Computed values

Calculations on H at an interstitial site in ZnTe (F-43m, No. 216) with r2SCAN+rVV10 yield a binding energy of an extra hydrogen atom to the host lattice of -2.03 eV, a relaxation volume of one H interstitial of 14.6 Å³ and a net cell magnetic moment change ΔM for one added H atom of 1 μB.
With r2SCAN meta-GGA, we obtain for H at an interstitial site in ThGa3 (P63/mmc, No. 194) a binding energy of an extra hydrogen atom to the host lattice of -0.44 eV, a relaxation volume of one H interstitial of 1.5 Å³ and a net cell magnetic moment change ΔM for one added H atom of 0.00 μB.
Calculations on H at an interstitial site in La2PdGa (Amm2, No. 38) with r2SCAN meta-GGA yield a binding energy of an extra hydrogen atom to the host lattice of 0.91 eV, a relaxation volume of one H interstitial of -0.3 Å³ and a net cell magnetic moment change ΔM for one added H atom of 0.00 μB.
Calculations on H at an interstitial site in Fe3CoRh4 (Im-3m, No. 229) with r2SCAN meta-GGA yield a binding energy of an extra hydrogen atom to the host lattice of -0.62 eV, a relaxation volume of one H interstitial of 3.0 Å³, a net cell magnetic moment change ΔM for one added H atom of -0.61 μB and a decrease in total magnetic moment on adding one H atom of 0.61 μB.
Calculations on H at an interstitial site in Mn9Fe11Ge12 (C2/m, No. 12) with r2SCAN meta-GGA yield a binding energy of an extra hydrogen atom to the host lattice of -0.46 eV, a relaxation volume of one H interstitial of 2.7 Å³, a net cell magnetic moment change ΔM for one added H atom of 0.06 μB and a decrease in total magnetic moment on adding one H atom of -0.06 μB.
Calculations on H at an interstitial site in ordered HgSn0.5Ge0.5As2 (I-4, No. 82) with r2SCAN+rVV10 yield a binding energy of an extra hydrogen atom to the host lattice of -0.80 eV, a relaxation volume of one H interstitial of 16.4 Å³ and a net cell magnetic moment change ΔM for one added H atom of 0.00 μB.
Calculations on H at an interstitial site in NbGeAs (P4/nmm, No. 129) with r2SCAN meta-GGA yield a binding energy of an extra hydrogen atom to the host lattice of -1.28 eV, a relaxation volume of one H interstitial of 6.4 Å³ and a net cell magnetic moment change ΔM for one added H atom of 0.00 μB.
Calculations on H at an interstitial site in TaTe4 (P4/mcc, No. 124) with r2SCAN+rVV10 yield a binding energy of an extra hydrogen atom to the host lattice of -0.20 eV and a relaxation volume of one H interstitial of 13.1 Å³.
Calculations on H at an interstitial site in CaSn2Bi2 (R-3m, No. 166) with r2SCAN meta-GGA (remark: in a cell of 15 atoms) yield a binding energy of an extra hydrogen atom to the host lattice of -0.72 eV and a relaxation volume of one H interstitial of 7.0 Å³.
With r2SCAN meta-GGA, we obtain for H at an interstitial site in W17FeSi36 (P4/mmm, No. 123) a binding energy of an extra hydrogen atom to the host lattice of -1.34 eV, a relaxation volume of one H interstitial of 3.7 Å³ and a net cell magnetic moment change ΔM for one added H atom of 0.02 μB.
With r2SCAN meta-GGA, we obtain for H at an interstitial site in NdPt4In (F-43m, No. 216) (remark: 4f moments left out) a binding energy of an extra hydrogen atom to the host lattice of -0.38 eV, a relaxation volume of one H interstitial of 4.7 Å³ and a net cell magnetic moment change ΔM for one added H atom of 0.00 μB.
With r2SCAN meta-GGA, we obtain for interstitial H in TaW2Mo5Ge4Si12 (P4/mmm) a binding energy of an extra hydrogen atom to the host lattice of -1.12 eV, a relaxation volume of one H interstitial of 3.3 Å³ and a net cell magnetic moment change ΔM for one added H atom of 0.00 μB.
Calculations on H at an interstitial site in filled skutterudite PrOs4As12 with r2SCAN meta-GGA (remark: 4f moments left out) yield a binding energy of an extra hydrogen atom to the host lattice of -0.16 eV, a relaxation volume of one H interstitial of 3.5 Å³ and a net cell magnetic moment change ΔM for one added H atom of 0.00 μB.
Calculations on H at an interstitial site in Er3NiPd (R3, No. 146) with r2SCAN meta-GGA (remark: 4f moments left out) yield a binding energy of an extra hydrogen atom to the host lattice of 1.05 eV, a relaxation volume of one H interstitial of 0.5 Å³ and a net cell magnetic moment change ΔM for one added H atom of 0.00 μB.
With r2SCAN meta-GGA, we obtain for H at an interstitial site in VReSi4 (Cmmm, No. 65) a binding energy of an extra hydrogen atom to the host lattice of -1.57 eV, a relaxation volume of one H interstitial of 3.3 Å³ and a net cell magnetic moment change ΔM for one added H atom of 0.00 μB.
With r2SCAN meta-GGA, we obtain for interstitial H in Y3NiPd (C2/m) a binding energy of an extra hydrogen atom to the host lattice of 1.02 eV, a relaxation volume of one H interstitial of 1.5 Å³ and a net cell magnetic moment change ΔM for one added H atom of -0.74 μB.